First-principles data

- SiOCH, modeled as methylated amorphous SiO2 with 2.8 Si-CH3 and 1.4 OH per nm², dicarbonyl(cyclopentadienyl)(ethyl)ruthenium adsorbed on a full inhibitor layer of bis(dimethylamino)dimethylsilane (bound by SiMe2(NMe2)2 + H* → SiC4H12N* + C2H7N; 0.7 per nm²), supercell area of 1.45 nm²: r²SCAN+rVV10 (remark: not checked against measurements; one patch of a glass that a learned potential made; the slab may have a lower form) adsorption energy for molecular (undissociated) adsorption, negative if favorable -0.66 eV